DFT results

PET-OMat-S (machine-learned potential) run on Fe8Sn [I4/mmm] finished: bulk elastic modulus = 136 GPa